First-principles data

When Ni<sub>7</sub>Li<sub>5</sub> intermetallic [Pmm2, no. 25] is calculated with MACE-MPA-0 (machine-learned potential), the θ<sub>D</sub> from the mean sound velocity is 377.4 K.
When FeAl5 [Pmma] is calculated with DFT-PBEsol, the θ<sub>D</sub> from the mean sound velocity is 557.3 K.
We ran SOGGA on Zn<sub>3</sub>MgSTe<sub>3</sub> [Pm, no. 6] and found that its θ<sub>D</sub> from the mean sound velocity is 227.3 K.
We ran DFT-HSE06 on Rh<sub>3</sub>Pb intermetallic [Fmmm, no. 69] and found that its θ<sub>D</sub> from the mean sound velocity is 244.5 K.
When PtAgGa<sub>2</sub> intermetallic [Pmc2<sub>1</sub>, no. 26] is calculated with SevenNet-l3i5 (machine-learned potential), the θ<sub>D</sub> from the mean sound velocity is 179.7 K.
We ran DFT-PBEsol on Ti<sub>2</sub>NAs [R3m, no. 160] and found that its θ<sub>D</sub> from the mean sound velocity is 643.4 K.
When LuNiGa2 [Cmcm] is calculated with DFT-PBEsol, the θ<sub>D</sub> from the mean sound velocity is 338.2 K.
When NaRaAgAs<sub>2</sub> (sodium radium silver arsenide) [F222, no. 22] is calculated with DFT-r2SCAN, the θ<sub>D</sub> from the mean sound velocity is 225.2 K.
We ran PET-MAD-S 1.6 (machine-learned potential) on Mo<sub>4</sub>Ta<sub>2</sub>B<sub>3</sub>C [Amm2, no. 38] and found that its θ<sub>D</sub> from the mean sound velocity is 520.1 K.
When BaCdCu<sub>4</sub>O<sub>6</sub> (barium cadmium copper oxide) [C2/m, no. 12] is calculated with MACE-MPA-0 (machine-learned potential), the θ<sub>D</sub> from the mean sound velocity is 295.5 K.
We ran PET-OMat-S (machine-learned potential) on Sc<sub>3</sub>BiSe<sub>6</sub> (scandium bismuth selenide) [P2<sub>1</sub>/m, no. 11] and found that its θ<sub>D</sub> from the mean sound velocity is 239.5 K.
We ran DFT-PBEsol on ZrTiAg intermetallic [I4mm, no. 107] and found that its θ<sub>D</sub> from the mean sound velocity is 313.0 K.
We ran DFT-PBEsol on SrPb<sub>2</sub>F<sub>6</sub> (strontium lead fluoride) [Immm, no. 71] and found that its θ<sub>D</sub> from the mean sound velocity is 259.6 K.
We ran SevenNet-l3i5 (machine-learned potential) on ZrIrAl<sub>2</sub> intermetallic [Cmcm, no. 63] and found that its θ<sub>D</sub> from the mean sound velocity is 212.7 K.
We ran MACE-MPA-0 (machine-learned potential) on In<sub>3</sub>BNP<sub>3</sub> [Cm, no. 8] and found that its θ<sub>D</sub> from the mean sound velocity is 261.5 K.
We ran DFT-HSE06 on ordered MgSe<sub>0.75</sub>S<sub>0.25</sub> [R3m, no. 160] and found that its θ<sub>D</sub> from the mean sound velocity is 209.6 K.